DFT results

* La2YAlO6 [I4/m]: DFT-PBEsol formation energy from the elements -3.39 eV/atom